Simulation summary

Crystal & Symmetry & Functional & Remark & Formation energy from the elements [eV/atom] \\
\hline
Zr2SnS3Se3 & P3m1 & DFT (LDA) & doubtful: it includes the strain energy of another functional's geometry & -1.21 \\
As$_{4}$CdGe$_{2}$Sr & P1, No. 1 & PET-OMat-S (machine-learned potential) & - & -0.26 \\